Within r2SCAN+rVV10 with HSE06 band edges, cubic Lu2O3(110) with a cubic Dy2O3(110) overlayer (remark: 4f levels left out) is found to have a VBO (film − the substrate) of -0.199 eV and a CBO (film − the substrate) of -0.423 eV.
rhombohedral BiI3(0001) with a cubic GaP(111)B overlayer was studied in r2SCAN+rVV10 with HSE06 band edges, where its VBO (film − the substrate) equals 2.20 eV and its CBO (film − the substrate) equals 2.41 eV.
cubic InP(100) with a tetragonal ZrO2(001) overlayer, coincidence cell 2 was studied in r2SCAN+rVV10 with HSE06 band edges, where its VBO (film − the substrate) equals -3.21 eV and its CBO (film − the substrate) equals 1.10 eV.
cubic BAs(110) with a tetragonal InGaP2(100) [zincblende (110)] overlayer was studied in r2SCAN+rVV10 with HSE06 band edges, where its VBO (film − the substrate) equals -0.365 eV and its CBO (film − the substrate) equals -0.339 eV.